- Na2Ag2PuSe4 in C2/m: r2SCAN shifted to the HSE06 gap theoretical energy difference ΔE (absorption onset minus band gap) 0.17 eV, threshold energy for direct absorption of 10 per micrometer 1.07 eV, direct absorption coefficient at 589 nm 20 per μm, ideal solar cell efficiency for a 0.5 μm thick absorber with direct absorption only 24.7 %
- AgBiOSe in Pca2_1, No. 29: r2SCAN shifted to the HSE06 gap + spin-orbit coupling theoretical energy difference ΔE (absorption onset minus band gap) 0.41 eV, threshold energy for direct absorption of 10 per micrometer 1.90 eV, direct absorption coefficient at 589 nm 14 per μm, ideal solar cell efficiency for a 0.5 μm thick absorber with direct absorption only 21.9 %
- K3CuCl5 in Ibam, No. 72: r2SCAN+rVV10 shifted to the HSE06 gap theoretical energy difference ΔE (absorption onset minus band gap) 0.06 eV, threshold energy for direct absorption of 10 per micrometer 3.76 eV, direct absorption coefficient at 589 nm 0.00 per μm, ideal solar cell efficiency for a 0.5 μm thick absorber with direct absorption only 14.9 %
- TlCuPSe3 in P21/c: r2SCAN shifted to the HSE06 gap + spin-orbit coupling theoretical energy difference ΔE (absorption onset minus band gap) 0.32 eV, threshold energy for direct absorption of 10 per micrometer 2.70 eV, direct absorption coefficient at 589 nm 0.00 per μm, ideal solar cell efficiency for a 0.5 μm thick absorber with direct absorption only 12.5 %
- Ti2NiPdGe2 in Pm, No. 6: r2SCAN shifted to the HSE06 gap theoretical energy difference ΔE (absorption onset minus band gap) 0.80 eV, threshold energy for direct absorption of 10 per micrometer 1.65 eV, direct absorption coefficient at 589 nm 54 per μm, ideal solar cell efficiency for a 0.5 μm thick absorber with direct absorption only 9.8 %
- Ba3BiSb in P2_1/c, No. 14: r2SCAN+rVV10 shifted to the HSE06 gap theoretical energy difference ΔE (absorption onset minus band gap) 0.31 eV, threshold energy for direct absorption of 10 per micrometer 1.64 eV, direct absorption coefficient at 589 nm 30 per μm, ideal solar cell efficiency for a 0.5 μm thick absorber with direct absorption only 22.4 %
- K2PtTe2 in Immm, No. 71: r2SCAN+rVV10 shifted to the HSE06 gap theoretical energy difference ΔE (absorption onset minus band gap) 0.95 eV, threshold energy for direct absorption of 10 per micrometer 2.55 eV, direct absorption coefficient at 589 nm 0.00 per μm, ideal solar cell efficiency for a 0.5 μm thick absorber with direct absorption only 8.5 %
- Fe3Ge2O8 in P2_1/c, No. 14: r2SCAN+U shifted to the HSE06 gap theoretical energy difference ΔE (absorption onset minus band gap) 0.14 eV, threshold energy for direct absorption of 10 per micrometer 3.29 eV, direct absorption coefficient at 589 nm 6.7 per μm, ideal solar cell efficiency for a 0.5 μm thick absorber with direct absorption only 13.9 %
- C24H26Cr in P-1, No. 2: r2SCAN+rVV10 shifted to the HSE06 gap theoretical energy difference ΔE (absorption onset minus band gap) 0.03 eV, threshold energy for direct absorption of 10 per micrometer 2.72 eV, direct absorption coefficient at 589 nm 7.7 per μm, ideal solar cell efficiency for a 0.5 μm thick absorber with direct absorption only 11.0 %
- AgBi2ScS5 in Cmc21: r2SCAN shifted to the HSE06 gap + spin-orbit coupling theoretical energy difference ΔE (absorption onset minus band gap) 0.29 eV, threshold energy for direct absorption of 10 per micrometer 1.92 eV, direct absorption coefficient at 589 nm 16 per μm, ideal solar cell efficiency for a 0.5 μm thick absorber with direct absorption only 25.2 %
- CsRb2AlAs2 in Ibam, No. 72: r2SCAN+rVV10 shifted to the HSE06 gap theoretical energy difference ΔE (absorption onset minus band gap) 0.40 eV, threshold energy for direct absorption of 10 per micrometer 2.02 eV, direct absorption coefficient at 589 nm 11 per μm, ideal solar cell efficiency for a 0.5 μm thick absorber with direct absorption only 21.2 %
- KCeTeBr2 in Cmcm, No. 63: r2SCAN+rVV10 shifted to the HSE06 gap theoretical energy difference ΔE (absorption onset minus band gap) 1.11 eV, threshold energy for direct absorption of 10 per micrometer 3.63 eV, direct absorption coefficient at 589 nm 0.053 per μm, ideal solar cell efficiency for a 0.5 μm thick absorber with direct absorption only 4.7 %